Calculated properties

amorphous In-Zn oxide (In:Zn = 2:1), In atom (bonded to 6 O; 2.62 Å from the defect) at an O vacancy (charge +2; the missing O was bonded to 4 In; nearest metals In at 2.1 Å, In at 2.3 Å, In at 2.5 Å, In at 2.6 Å and In at 3.3 Å) / r2SCAN meta-GGA (remark: not checked against measurements; a learned potential made the glass; without the cell's charged background, about 0.2 eV higher per unit of positive charge; with the core hole its sign may differ) / initial-state chemical shift of the In 1s binding energy from its mean in the defect-free film -0.38 eV / initial-state chemical shift of the In 1s XPS binding energy from the same atom's defect-free value 0.06 eV
a-InGaO (In:Ga = 2:1), In atom (with a share of the trapped electrons; neighbours O at 2.22, 2.26, 2.28 and 2.49 Å; nearest metal Ga at 2.80 Å; 2.67 Å from the defect) at interstitial H (charge -1; as a hydroxyl; nearest metals Ga at 2.5 Å, In at 2.7 Å, In at 2.8 Å, In at 3.0 Å and In at 3.1 Å) / r2SCAN meta-GGA (remark: not checked against measurements; a learned potential made the glass; it may ionize in a larger cell; metals trap two of the electrons, and in HSE06 such forms are almost never as stable as charge +1; includes a lasting rearrangement of the glass; without the cell's charged background, about 0.2 eV higher per unit of positive charge; with the core hole its sign may differ) / initial-state chemical shift of the In 1s binding energy from its mean in the defect-free film 0.52 eV / initial-state chemical shift of the In 1s XPS binding energy from the same atom's defect-free value 0.14 eV